Calculated properties

Q: What does DFT (PBEsol) give for Ta2Ru5Co in P4/mmm?
A: The enthalpy of formation is -0.19 eV per atom.

Task: estimate the AM05 result for Hf3Se in I-4 (remark: doubtful: it includes the strain energy of another functional's geometry).
Answer: enthalpy of formation -0.58 eV per atom

Q: What does r2SCAN+D3(BJ) give for Bi2S2Te in R3m?
A: The enthalpy of formation is -0.41 eV per atom.

Task: estimate the hybrid DFT (HSE06) result for CoTa8 in I4/mmm.
Answer: enthalpy of formation 0.04 eV per atom

Task: estimate the hybrid DFT (HSE06) result for Ag8AuPt2 in C2/m (remark: doubtful: it includes the strain energy of another functional's geometry).
Answer: enthalpy of formation -0.02 eV per atom

Q: What does DFT (PBEsol) give for AgGaLaSc in F-43m?
A: The enthalpy of formation is -0.38 eV per atom.

Task: estimate the DFT (LDA) result for BaGeO4Sr in P21/m (remark: doubtful: it includes the strain energy of another functional's geometry).
Answer: enthalpy of formation -2.81 eV per atom

Task: estimate the PET-MAD-S 1.6 (machine-learned potential) result for chalcopyrite CdP2Sn in I-42d.
Answer: enthalpy of formation -0.18 eV per atom
Experiment gives it a formation enthalpy of -89.8 kJ/mol.

Task: estimate the hybrid DFT (HSE06) result for CCu2K2Si3 in I4mm.
Answer: enthalpy of formation 0.63 eV per atom

Task: estimate the DFT (PBEsol) result for In2GaTe2Se in Imm2.
Answer: enthalpy of formation -0.30 eV per atom

Task: estimate the BEEF-vdW result for AgAuIn in P4/nmm (remark: doubtful: it includes the strain energy of another functional's geometry).
Answer: enthalpy of formation -0.05 eV per atom

Task: estimate the DFT (LDA) result for Al2CuNi in R3m (remark: doubtful: it includes the strain energy of another functional's geometry).
Answer: enthalpy of formation -0.09 eV per atom

Task: estimate the DFT (r2SCAN) result for AgLaSeTe in R-3m.
Answer: enthalpy of formation -1.39 eV per atom

Task: estimate the SCAN+rVV10 result for InRh3 in P63/mmc (remark: doubtful: it includes the strain energy of another functional's geometry).
Answer: enthalpy of formation -0.16 eV per atom

Q: What does hybrid DFT (HSE06) give for AlGa5P5Sb in Pmm2?
A: The enthalpy of formation is -0.46 eV per atom.

Q: What does hybrid DFT (HSE06) give for Pt4Th3 in R-3?
A: The enthalpy of formation is -1.38 eV per atom.

Task: estimate the r2SCAN+SOC result for Pt3Ru in P4/mmm.
Answer: enthalpy of formation -0.01 eV per atom

Q: What does WC give for BaGa2O4 in P6322 (remark: doubtful: it includes the strain energy of another functional's geometry)?
A: The enthalpy of formation is -2.12 eV per atom.

Q: What does DFT (PBEsol) give for NiPS in P21/c?
A: The enthalpy of formation is -0.47 eV per atom.

Q: What does LAK give for Ge2H6KRb in Pm?
A: The enthalpy of formation is -0.22 eV per atom.

Q: What does BEEF-vdW give for Au3Yb in Pmmn (remark: doubtful: it includes the strain energy of another functional's geometry)?
A: The enthalpy of formation is -0.69 eV per atom.

Q: What does SCAN give for Sr2SbNO3 in Cmcm (remark: doubtful: it includes the strain energy of another functional's geometry)?
A: The enthalpy of formation is -2.04 eV per atom.

Task: estimate the MACE-MPA-0 (machine-learned potential) result for Cu2Ni3Pd3Pt4 in I4/mmm.
Answer: enthalpy of formation -0.04 eV per atom

Q: What does DFT (r2SCAN) give for Al2BaPo4 in I422?
A: The enthalpy of formation is -0.81 eV per atom.